Simulation summary

* Ge15As8Te4 (#223): r2SCAN+rVV10 G 48 GPa, Young's modulus E 119 GPa
* lanthanum cobalt oxide LaCoO3 (#11): r2SCAN+U G 54 GPa, Young's modulus E 146 GPa; vs measured: LaCoO3 (R-3c): Young's modulus = 83 GPa (ceramic)